rock-salt ZrN in Fm-3m, Ca substituting for Zr, 1 in 27
functional: DFT-PBEsol
remark: doubtful
ΔE_sub: 1.20 eV

tetragonal Mg3BN3 in P4/mmm, silver replacing magnesium (Ag(Mg)) (4-fold site), 1 in 24
functional: DFT (r2SCAN)
ΔE_sub: 3.66 eV

trigonal Ti3Hf3C2N4 in P3m1, molybdenum replacing hafnium (Mo(Hf)) (site 2 of 3), 1 in 12
functional: hybrid DFT (HSE06)
ΔE_sub: 2.52 eV

monoclinic GaMg2Ca3 in C2/m, cadmium replacing gallium (Cd(Ga)), 1 in 6
functional: hybrid DFT (HSE06)
remark: doubtful: it includes the strain energy of another functional's geometry
ΔE_sub: 0.15 eV

tetragonal HfCo2Si2 in I4/mmm, indium replacing silicon (In(Si)), 1 in 10
functional: BLYP
remark: doubtful: it includes the strain energy of another functional's geometry
ΔE_sub: 2.86 eV

spinel Ni2GeO4, scandium replacing nickel (Sc(Ni)), 1 in 8
functional: DFT (r2SCAN)
ΔE_sub: -4.48 eV

alpha-cristobalite GeO2 in P4_12_12, tin replacing germanium (Sn(Ge)), 1 in 8
functional: DFT (LDA)
ΔE_sub: 1.33 eV

tetragonal Rh5CrMg2B2 in P4/mbm, gallium replacing boron (Ga(B)), 1 in 8
functional: r2SCAN+rVV10
remark: not the ground state; doubtful: it includes the strain energy of another functional's geometry
ΔE_sub: 1.41 eV

rhombohedral BiPt2Se3 in R-3m, lead replacing bismuth (Pb(Bi)), 1 in 4
functional: r2SCAN+D3(BJ)
ΔE_sub: -0.45 eV

tetragonal Al3Pt4MgCa2 in P-4m2, cadmium replacing magnesium (Cd(Mg)), 1 in 4
functional: hybrid DFT (HSE06)
ΔE_sub: 0.76 eV

cubic AgMgSr2 in Fm-3m, lanthanum replacing strontium (La(Sr)), 1 in 16
functional: PET-MAD-S 1.6 (machine-learned potential)
ΔE_sub: -0.06 eV

tetragonal ZnCuAgGeTe4 in I-4, gold replacing silver (Au(Ag)), 1 in 4
functional: optPBE-vdW
ΔE_sub: 0.15 eV

tetragonal Zn4Cu2La in I4/mmm, calcium replacing lanthanum (Ca(La)), 1 in 4
functional: r2SCAN+SOC
ΔE_sub: 0.11 eV

D022 TiAl3 in I4/mmm, Bi substituting for Al (site 2 of 2), 1 in 27
functional: r2SCAN+SOC
ΔE_sub: 1.62 eV

tetragonal Au2MnMg in P4/mmm, vanadium replacing manganese, 1 in 8
functional: DFT (r2SCAN)
ΔE_sub: 0.86 eV

orthorhombic PtRhYSi2 in Cmme, zirconium replacing yttrium (Zr(Y)), 1 in 6
functional: PET-OMAD-S (machine-learned potential)
ΔE_sub: 0.86 eV

monoclinic AgBaSbSe3 in P2_1/m, bismuth replacing antimony (Bi(Sb)), 1 in 4
functional: DFT-PBEsol
ΔE_sub: -0.38 eV

rhombohedral MoVTi2C4 in R3m, niobium replacing titanium (Nb(Ti)) (site 1 of 2), 1 in 8
functional: hybrid DFT (HSE06)
remark: doubtful: the cell isn't fully relaxed
ΔE_sub: 0.24 eV

trigonal PtTaSSe3 in P3m1, antimony replacing selenium (Sb(Se)) (site 3 of 3), 1 in 12
functional: MACE-MPA-0 (machine-learned potential)
remark: doubtful: it includes the strain energy of another functional's geometry
ΔE_sub: 0.35 eV

orthorhombic Ga3InP2As2 in Amm2, sulfur replacing arsenic (S(As)), 1 in 8
functional: r2SCAN+D3(BJ)
ΔE_sub: 0.27 eV

Ba3SrNb2O9 in P-3m1, Sc substituting for Nb, 1 in 4
functional: WC
remark: doubtful: it includes the strain energy of another functional's geometry
ΔE_sub: 3.76 eV

YAP (AlYO3), lead replacing yttrium (Pb(Y)), 1 in 8
functional: MACE-MPA-0 (machine-learned potential)
ΔE_sub: 7.24 eV

orthorhombic SnCd2O4, lead replacing tin (Pb(Sn)), 1 in 4
functional: r2SCAN+rVV10
ΔE_sub: 2.70 eV

FeAl6 in Cmcm, Sn substituting for Al (site 1 of 3), 1 in 24
functional: DFT (r2SCAN)
ΔE_sub: 1.28 eV